HfO2(-111) (monoclinic, fluorinated, F coverage 18.3 nm⁻²), Cl atom (bonded to Al; one of 2 alike) of intact adsorbed AlCl3, coverage 0.76 per nm² by HSE06 ΔSCF on r2SCAN+rVV10 geometries (remark: its lab check passed, but had no case like this; the surface is metastable, as it has a lower form; a bond of the surface opens) → BE(Cl 2p3/2) relative to E_vac of the surface prior to adsorption (single-line experimental calibration) 205.78 eV
hydroxylated monoclinic ZrO2(-111), with 4.5 bridging OH per nm², Cl atom (in ClH2Si; bonded to Si, and to Zr of the surface) of the adsorbed product of the step O-H* + SiH2Cl2 → O-SiH2Cl* + HCl, coverage 0.75 per nm² by r2SCAN ΔSCF on r2SCAN+rVV10 geometries (remark: its lab check passed, but had no case like this; the product may have lower forms) → BE(Cl 2p3/2) relative to E_vac of the surface prior to adsorption (single-line experimental calibration) 203.37 eV
clean Ru(0001) surface, Cl atom (in Cl3Si; bonded to Si) of the adsorbed product of the step SiCl4 → SiCl3* + Cl*, coverage 0.99 per nm² by r2SCAN ΔSCF on r2SCAN+rVV10 geometries (remark: its lab check passed, but had no case like this; the product may have lower forms) → BE(Cl 2p3/2) relative to the Fermi edge with single-line experimental calibration 199.16 eV